compound, system, method, remark, isotropic hyperfine coupling constant a_iso of ⁴³Ca [MHz], anisotropic ⁴³Ca hyperfine constant b (A∥ = a + 2b) [MHz]
bixbyite Y2O3, "point defect Ca(Y), charge 0, spin 1/2, on the Y site with 6 O at a mean 2.28 Å, about C1 symmetry, nucleus: Ca with 6 O at 2.29 to 2.52 Å, part of the defect, 2.52 Å from the atom with the most spin", PBEsol on HSE06 geometries, "a lower, rearranged state exists; the isotropic part lacks core polarization", 1.18, -0.50
alpha-Al2O3, "(Ca(Al)–La(Al)) defect complex, charge 0, spin 1/2, about C1 symmetry, nucleus: Ca with 6 O at 2.03 to 2.47 Å, part of the defect, 2.47 Å from the atom with the most spin", r²SCAN on HSE06 geometries, the isotropic part lacks core polarization, 3.29, -0.31